Calculated properties

- V2TaMoO8 (Cm): DFT (PBE) (remark: doubtful: the cell and its end members may not have kept one structure) energy of mixing ΔE_mix (reference states: MoV3O8 and MoTa3O8, both in space group Cm) -39.55 meV atom⁻¹